Simulation summary

r²SCAN on HSE06 geometries predicts that a vacancy neighboring an O interstitial in Si (charge +1, spin 1/2, about C2v symmetry, nucleus: Si with 4 Si at 2.36 to 2.37 Å, 5.76 Å from the atom with the most spin, mean of 2 alike) (remark: the isotropic part lacks core polarization) has an isotropic ²⁹Si hyperfine coupling a of -10.2 MHz and an axial ²⁹Si hyperfine coupling b (A∥ = a + 2b) of 0.65 MHz.